Calculated properties

* Cr1 Mn2 O6 (P$\bar{3}$1m): r2SCAN+U magnetisation 0.28 T, spin polarisation at Fermi level 100 %
* Ag1 S3 Ta1 (Pnma): r2SCAN distance to the next valence band 0.00 eV
* Ca1 In1 O1 Sr2 (P4/mmm): r2SCAN+rVV10 states at the Fermi level per eV per atom of its element (Sr 4d) 0.35, states at the Fermi level per eV per atom of its element (Ca 3d) 0.24, states at the Fermi level per eV per atom of its element (In 5s) 0.011, states at the Fermi level per eV per atom of its element (In 5p) 0.99, states at the Fermi level per eV per atom of its element (O 2p) 0.009
* HfTi2Ni2Pd2As4 (Pm): r2SCAN mean Bader charge (Hf) 1.74 e, mean Bader charge (Ti) 1.44 e, mean Bader charge (Ni) -0.14 e, mean Bader charge (Pd) -0.51 e, mean Bader charge (As) -0.83 e